Compound & System & Method & Remark & Core-level Co 2p3/2 binding energy (from the Fermi level, calibrated to one measured line) [eV] \\
\hline
clean Co(0001) & surface Co atom (bonded to 2 H and 9 Co; 0.1 Å above the adsorbate-free surface's top heavy atom) beside reacted Si2H6 (split into H4Si2 (on Co) and 2 × H (on Co)), surface coverage 1.19 nm⁻² & PBEsol ΔSCF on r2SCAN+rVV10 geometries & its lab check passed, but had no case like this; its calibration, in a metal, may not carry over; other products may be lower; about the mean of a spin-split line & 778.18 \\
bare CoSi2(111), ending in a Si-Co-Si trilayer & surface Co atom (bonded to H and 7 Si; 0.5 Å below the adsorbate-free surface's top heavy atom) beside reacted SiH3(NMe2) (split into C2H8NSi (on Co and Si) and H (on Co and Si)), coverage 0.91 per nm² & PBEsol ΔSCF on r2SCAN+rVV10 geometries & its lab check passed, but had no case like this; its calibration, in a metal, may not carry over; other products may be lower & 778.50 \\